First-principles data

| crystal | symmetry | theory | volume [Å³/atom] |
|---|---|---|---|
| Sr$_3$ZrNb$_2$O$_9$ | P$\bar{3}$m1 | DFT-r2SCAN | 13.5 |